DFT results

tetragonal ScCoAl5 (P4/mmm, No. 123) (temperature: 600 K) was studied in r2SCAN (remark: metallic, and in good metals electrons carry most of the heat; by r2SCAN, their part is 68 W/(m K) at 300 K; the lattice part leaves out scattering by electrons, so may be too high), where its lattice component of thermal conductivity (κ_l) equals 6.1 W/m-K, its lattice thermal conductivity without isotope scattering equals 6.1 W/m-K, its lattice thermal conductivity including grain-boundary scattering (100 nm grains) equals 4.7 W/m-K, its lattice thermal diffusivity equals 2.4 mm²/s, its isochoric heat capacity per unit volume equals 2.51 MJ/(m³ K) and its heat-capacity-weighted mean anharmonic linewidth relative to frequency (%) equals 1.7.